| crystal | case | functional | remark | result |
|---|---|---|---|---|
| OH-functionalized amorphous SiO2 at 4.1 OH/nm² | etch step (*O)SiCl3 + HCl(g) + H2O(g) → *OH + H2O(g) + SiCl4(g) (HCl breaking the last Si-O back bond, with H2O as the proton's relay; once the site has reacted with 2 HCl), cleavage of the 1.61 Å bond of the Si initially coordinated by O at 1.61 Å and Cl at 2.01, 2.03 and 2.04 Å, cell area 1.45 nm² | HSE06-D3(BJ)//r²SCAN+rVV10 with a ωB97M-V cluster correction | not checked against measurements; a proton is already shared or passed in the adsorbed state; one patch of a glass that a learned potential made; one site of one small amorphous model; the surface is metastable, as it has a lower form | pre-reaction coadsorption energy of the two molecules (negative values indicate binding) -0.95 eV |
| H-terminated Si(111) with one H per top-layer Si atom | etch step (*Si)3SiH + H2O(g) + NH3(g) → (*Si)3Si(OH) + H2(g) + NH3(g) (H2O replacing H, with NH3 as the proton's relay), surface area of 1.15 nm² per cell | r²SCAN+rVV10 | not checked against measurements | ΔE_co-ads of the two molecules prior to reaction (negative means binding) -0.55 eV; ΔE (separated reactants → separated products) -0.61 eV; ΔE from separated reactants to adsorbed products, prior to desorption -0.81 eV; combined desorption energy of the two gas-phase products 0.21 eV |